Simulation summary

Formula, Symmetry, Theory, Result
HfTi3Ga2, Pmc2_1, r²SCAN, DOS(E_F) (with SOC) 0.61 per eV per atom
Na2Pd2US4, C2/m, r²SCAN, DOS(E_F) (with SOC) 0.13 per eV per atom
Ca2Pt, Fm-3m, r²SCAN, DOS(E_F) (with SOC) 0.21 per eV per atom; binding energy per atom relative to free atoms (SOC included) 3.87 eV atom⁻¹
HfZr8, P6/mmm, r²SCAN, DOS(E_F) (with SOC) 0.79 per eV per atom; binding energy per atom relative to free atoms (SOC included) 5.65 eV atom⁻¹
Rh2Pt3, I4/mmm, r²SCAN, DOS(E_F) (with SOC) 1.38 per eV per atom; binding energy per atom relative to free atoms (SOC included) 5.22 eV atom⁻¹
AuTi3N2, P6_3/mmc, r²SCAN, DOS(E_F) (with SOC) 0.62 per eV per atom
Ta6Nb3Mo, P2_1/m, r²SCAN, DOS(E_F) (with SOC) 1.16 per eV per atom
BaPt5Ga2, Immm, r²SCAN, DOS(E_F) (with SOC) 0.32 per eV per atom
Hf2AlGe4, P-4m2, r²SCAN, DOS(E_F) (with SOC) 0.22 per eV per atom
Ca2LaHfAs4, P2/m, r2SCAN+rVV10, DOS(E_F) (with SOC) 0.51 per eV per atom
Er2Ni2Pb, Cmmm, r²SCAN, DOS(E_F) (with SOC) 0.56 per eV per atom
TaCu5Au4, P4/mmm, r²SCAN, DOS(E_F) (with SOC) 0.37 per eV per atom
Sc5CoAu2, Pbam, r²SCAN, DOS(E_F) (with SOC) 0.63 per eV per atom
BaCaCuSb2, Cmc2_1, r2SCAN+rVV10, DOS(E_F) (with SOC) 0.51 per eV per atom
Ba4PtHgI2, P2/m, r2SCAN+rVV10, DOS(E_F) (with SOC) 0.32 per eV per atom
BaIr2AsP, I4mm, r²SCAN, DOS(E_F) (with SOC) 0.53 per eV per atom